With CHGNet 0.3.0 (machine-learned potential), we obtain for Y3InN4 (Cmmm) a shear modulus (Hill average) of 49.39 GPa, a Young's modulus (Hill average) of 133.0 GPa, a Poisson's ratio (Hill average) of 0.347, a longitudinal speed of sound in a polycrystal of 5.799 km/s, a transverse speed of sound in a polycrystal of 2.808 km/s and an elastic Debye temperature of 385.3 K. Calculations on Ta4NbC5 (R-3m) with PET-MAD-S 1.6 (machine-learned potential) yield a shear modulus (Hill average) of 135.8 GPa, a Young's modulus (Hill average) of 344.3 GPa, an elastic constant C11 of 421.3 GPa, an elastic constant C12 of 131.8 GPa, an elastic constant C13 of 189.3 GPa and an elastic constant C33 of 358.0 GPa. Calculations on ordered Cd0.5Zn0.5Se (P-4m2) with MACE-MPA-0 (machine-learned potential) yield a shear modulus (Hill average) of 17.82 GPa, a Young's modulus (Hill average) of 47.48 GPa, an elastic constant C11 of 76.95 GPa, an elastic constant C12 of 21.73 GPa, an elastic constant C13 of 40.99 GPa and an elastic constant C33 of 63.96 GPa. Calculations on AlPd6Au intermetallic (P4/mmm) with EAM (force field) yield a shear modulus (Hill average) of 41.94 GPa, a Young's modulus (Hill average) of 116.0 GPa, an elastic constant C11 of 199.1 GPa, an elastic constant C12 of 149.3 GPa, an elastic constant C13 of 149.7 GPa and an elastic constant C33 of 198.9 GPa. Calculations on TaC (F-43m) with MACE-MPA-0 (machine-learned potential) yield a shear modulus (Hill average) of 35.25 GPa, a Young's modulus (Hill average) of 98.39 GPa and an energy relative to the rocksalt structure of 548.8 meV/atom. In experiments on TaC (Fm-3m), the shear modulus is 221 GPa and the Young's modulus is 560 GPa. With SevenNet-l3i5 (machine-learned potential), we obtain for titanium tantalum niobium carbide (TiTaNbC3) (Pm) a shear modulus (Hill average) of 179.9 GPa, a Young's modulus (Hill average) of 448.0 GPa, a Poisson's ratio (Hill average) of 0.245, a longitudinal speed of sound in a polycrystal of 7.687 km/s, a transverse speed of sound in a polycrystal of 4.466 km/s and an elastic Debye temperature of 663.8 K. Calculations on Fe4Co3Pt (Cmmm) with EAM (force field) yield a shear modulus (Hill average) of 76.69 GPa, a Young's modulus (Hill average) of 205.4 GPa, a Poisson's ratio (Hill average) of 0.339, a longitudinal speed of sound in a polycrystal of 5.399 km/s, a transverse speed of sound in a polycrystal of 2.664 km/s and an elastic Debye temperature of 395.3 K. With PET-OMat-S (machine-learned potential), we obtain for Mg4Sn3SiAs8 (P3m1) a shear modulus (Hill average) of 15.40 GPa, a Young's modulus (Hill average) of 41.24 GPa, an elastic constant C11 of 67.02 GPa, an elastic constant C12 of 41.49 GPa, an elastic constant C13 of 23.98 GPa and an elastic constant C33 of 72.80 GPa.